Computed values

* oxygen vacancy in amorphous InGaZnO4 (cooling rate 270 K/ps), 168-atom supercell, sample 6, E_F at the CBM, referenced to ½O2: HISS (remark: a learned potential made the glass; not checked against measurements) formation energy at the most stable site (charge +2) 2.82 eV, formation energy at the most stable site (charge 0) 2.57 eV